First-principles data

GGA-PBE gives In2GaAlO6 (space group R3) a theoretical E_gap of 1.9 eV.

PBE+D3(BJ) gives a sheet of NbSn2S4Se2 (space group Cm) (2 layers) a theoretical E_gap of 0.0 eV.